DFT results

A pair made of silicon-site tin and the copper interstitial in alpha-quartz silica (No. 154) (charge 0, spin 1/2, about C1 symmetry, nucleus: O with 1 Si at 1.61 Å, 1 Cu at 1.97 Å and 1 Sn at 2.10 Å, 2.1 Å from the atom with the most spin) was studied in DD-PBE0 on HSE06 geometries (remark: this charge is never the stable one; the sign means little, as η is near 1), where its quadrupolar coupling constant χ of oxygen-17 equals -4.34 MHz.
Within HSE06 hybrid DFT, W on Si's site near the interface of SiO2 on Si3N4 (1.2 Å into the amorphous SiO2 from interface 2, at a site bonded to 1 N + 3 O) (remark: one site in one model; includes a wider rearrangement of the stack; not converged with the cell's size; this method missed its lab check; includes rebonding) is found to have a configuration coordinate displacement ΔQ for the 0/-2 transition of 17.0 amu^½ Å.
Molybdenum-site iron in hexagonal molybdenum ditelluride was studied in DD-RSH-CAM (remark: this charge state isn't settled), where its r_min(Fe–Te), charge state q = +1 equals 2.69 Å, its Fe dopant offset from the lattice site at q = +1 equals 0.13 Å, its r_min(Fe–Te), charge state q = 0 equals 2.72 Å, its Fe dopant offset from the lattice site at q = 0 equals 0.12 Å, its r_min(Fe–Te), charge state q = -1 equals 2.70 Å and its Fe dopant offset from the lattice site at q = -1 equals 0.08 Å.
An O atom (bonded to 1 In, 2 Ga and 1 Zn; 3.71 Å from the defect) at interstitial H (charge +1; as a hydroxyl; nearest metals Ga at 2.4 Å, Ga at 2.5 Å, Ga at 2.5 Å, Zn at 2.6 Å and In at 3.1 Å) in amorphous multicomponent oxide with In, Ga and Zn cations in a mole ratio of 1:3:2 was studied in r2SCAN meta-GGA (remark: such values missed their lab check; a learned potential made the glass), where its ¹⁷O quadrupole coupling C_Q (eQV_zz/h) equals -2.48 MHz and its electric-field-gradient (EFG) asymmetry η equals 0.15.
Within rev-vdW-DF2 with HSE06 band edges, bismuth-site lead in rhombohedral bismuth selenide (Δμi = 0 for all elements, relative to the elemental phases) (remark: not checked against measurements) is found to have a midgap formation energy of 0.13 eV and an equilibrium charge state for a mid-gap Fermi level of -1 e.
Within RPBE//rev-vdW-DF2, the reaction Ir(cod)(Cp)* → Ir(cyclo[CCH2CH2CHCHCH2CH2CH])(Cp)* + H* on Ir(211) precovered with 7.7 O per nm² (1.82 nm² cell, cod: 1,5-cyclooctadiene) (remark: the barrier may be too high, as the path starts above the reactants' lowest state; the barrier may be too low, as DFT didn't follow the whole path; DFT didn't follow the whole path) is found to have an activation barrier relative to the adsorbed reactant of 2.03 eV.
an O vacancy near the interface of SiO2 on relaxed Si0.25Ge0.75(001) (0.1 Å into the Si0.25Ge0.75 from interface 1, total charge 0, reaction: Si-Si + HF → Si-F + H-Si) was studied in HSE06 hybrid DFT (remark: one path at one site in one model; an end point may not be fully relaxed; not checked against measurements), where its Ea,fwd equals 1.92 eV, its reverse energy barrier equals 1.81 eV and its EFS − EIS equals 0.10 eV.
the reaction MoO2Br2* + SiI3* → MoO2Br* + SiBrI3* on Si-terminated Mo5Si3(110) was studied in harmonic transition-state theory on r2SCAN+rVV10//rev-vdW-DF2 (remark: the same calculation in rev-vdW-DF2 missed its lab check on barriers; close to its periodic image, so may depend on the cell's size; the barrier may be far too high, as the top wasn't joined to the reactant; no saddle, as the path falls straight to the products), where its log10 of the forward reaction rate per site in s⁻¹ at unit coverages and 200 °C equals 5.1, its log10 of the forward reaction rate per site in s⁻¹ at unit coverages and 300 °C equals 6.6, its log10 of the forward reaction rate per site in s⁻¹ at unit coverages and 400 °C equals 7.7 and its log10 of the reverse rate coefficient in s⁻¹ per surface site at 300 °C, for unit coverages of the reacting species equals 3.0.
loss of one H from BHOC(CF3)(CHC(CF3)(O))* to form BOC(CF3)(CHC(CF3)(O))* and H* on rhodium (100) was studied in harmonic transition-state theory on r2SCAN+rVV10//rev-vdW-DF2 (remark: the same calculation in rev-vdW-DF2 missed its lab check on barriers), where its lg(k_fwd/s⁻¹) at 200 °C equals 10.5, its lg(k_fwd/s⁻¹) at 300 °C equals 11.0, its lg(k_fwd/s⁻¹) at 400 °C equals 11.3 and its log10 of the reverse rate coefficient in s⁻¹ per surface site at 300 °C, for unit coverages of the reacting species equals 3.5.
Within ωB97M-V/SMD//B3LYP-D4, the aqueous oxidation of the Si-Si bond of Si(OH)3-SiH2OH (a cluster model of silicon) by peracetic acid (3 further explicit waters, etchant at 1 mol/L, multistep oxidation) (remark: this method missed its lab check) is found to have a ΔGRC relative to isolated reactants (T = 25 °C) of 12.4 kJ mol⁻¹, a G_rel of the 1st TS (forming Si–O bond, 25 °C, zero at separated reactants) of 84.9 kJ mol⁻¹, a Gibbs energy change on forming the intermediate (bond not yet broken) from the isolated reactants at 25 °C of 50.5 kJ mol⁻¹, a TS2 free energy at 25 °C referenced to infinitely separated reactants (Si-O bond making, Si-Si and O-O bond breaking) of 70.4 kJ mol⁻¹ and a ΔG(separated reactants → product complex) at 25 °C of -576.6 kJ mol⁻¹.
an extra Ir atom in amorphous HfAl2O5 (charge +1, mean over cells' lowest sites) was studied in r2SCAN meta-GGA (remark: this method missed its lab check; a learned potential made the glass), where its distance between Ir and the closest atom equals 2.04 Å.
polar orthorhombic (Pca21) HfO2 with Gd on 6.25% of the cation sites and compensating vacancies on 1.56% of the O sites (polar-phase (111) in-plane lattice, ε∥ = +2%, this phase in its lowest-energy epitaxial orientation, single quasirandom Hf30Gd2O63 supercell) was studied in DFT-LDA (remark: not checked against measurements), where its shortest pseudocubic lattice parameter equals 5.039 Å, its intermediate edge length of the pseudocubic cell equals 5.063 Å and its maximum pseudocubic lattice parameter equals 5.237 Å.